Simulation summary

AgLuTe2 (P-3m1) by HSE => E_form -1.0 eV atom⁻¹
Mg3HfAu4 (P4/mmm), (110) surface, 11.4 Å film by r²SCAN => density of states N(E) averaged over approximately E_F ± 0.2 eV 0.487 states/eV per atom
SnPt2La5 (Fmmm), Y substitutional on La (3-fold site), 1 out of 20 by r2SCAN+rVV10 => density of states N(E) averaged over approximately E_F ± 0.4 eV 0.909 states/eV per atom
TiRbSe2, (001)-oriented film, thickness t ≈ 8 Å (ordered-cell indices), S substitution at the outermost Se sites by HISS => theoretical band gap 2.2 eV
MoNb11 (C2/m), neutral Nb vacancy defect (site 2 of 5), simulation box of 36 atoms by r²SCAN => density of states N(E) averaged over approximately E_F ± 0.4 eV 1.260 states/eV per atom
InGa3Al8As12 (Cm) by PET-OMAD-S (machine-learned potential) => Voigt–Reuss–Hill shear modulus 35.07 GPa, polycrystalline Young's modulus (Hill) 89.17 GPa, largest normal-mode wavenumber at the simulation cell's Brillouin-zone center 352.1 cm-1, ΔH_mix relative to InAl2As3 (Imm2) and GaAl2As3 (Imm2) 1.735 meV per atom, polycrystalline Poisson's ratio ν (Hill average) 0.271, empirically estimated Vickers hardness 5.295 GPa
IrNiGe2 (Pmc21) by r²SCAN => average volume per atom 14 Å3/atom
CdZn3Be4S2Te6 (Fmm2) by GGA-PBEsol => theoretical band gap 1.4 eV
Ti3NbO8 (Immm) by GGA-PBEsol => density of states N(E) averaged over approximately E_F ± 0.4 eV 0.474 states/eV per atom
Sr4AsPClBr (P2/m) by GGA-PBEsol => E_form -1.7 eV atom⁻¹
In5Sr (100) surface (Cmmm), d_slab = 9.4 Å by HISS => theoretical band gap 0.0 eV
VTiS2 (P-31m) by WC (remark: doubtful: it includes the strain energy of another functional's geometry) => E_form -1.3 eV atom⁻¹
Mo3NbSe4Te4 (P3m1), Cr substitutional on Mo (next to 6 Se), 1 out of 9 by r2SCAN+rVV10 (remark: doubtful: the cells may be in different spin or electronic states, so their differences needn't come from the stated change) => length of lattice vector a 3.472 Å, relative variation of the volume per atom 0.561 %
Sn4NiPd (101) surface (P4/mmm), d_slab = 14.6 Å by HISS (remark: doubtful: it includes the strain energy of another functional's geometry) => surface energy σ 0.7 J m-2
BaCF (C2/m) by mBEEF => theoretical direct gap E_g,dir 4.020 eV
PdNb8 (001) surface (Fmmm), d_slab = 13.7 Å by r2SCAN+SOC => workfunction 4.6 eV
Zn2ZrSc (010) surface (Cmcm), d_slab = 4.7 Å by HSE => workfunction 3.4 eV
Cu2AgAu (Pmmm), neutral Cu-on-Ag antisite, 32-atom cell, chemical potentials of the pure elements by GGA-PBEsol => ΔE_f 0.0 eV
Sc6S5 (110) surface (C2/m), d_slab = 5.2 Å by r2SCAN+D3(BJ) => workfunction 2.9 eV
WRu2Zn (P4/mmm), (110) surface, 6.5 Å film by optB88-vdW => density of states N(E) averaged over approximately E_F ± 0.2 eV 0.956 states/eV per atom
SnCu3 (P6_3/mmc), Ge substitutional on Cu, 1 out of 18 by r²SCAN => length of lattice vector a 5.620 Å, cell length c 4.223 Å, mean distance between the dopant and its 12 nearest neighbours 2.790 Å, relative variation of the volume per atom 2.855 %
AuPtCa2N (P4/mmm), neutral N vacancy defect, 30-atom cell, chemical potentials of the pure elements by PET-MAD-S 1.6 (machine-learned potential) => ΔE_f 0.8 eV
CuSiAsS (R3m) by HSE => theoretical band gap 1.0 eV
Sn2Se3Te (Pm) by r2SCAN+D3(BJ) => E_form -0.3 eV atom⁻¹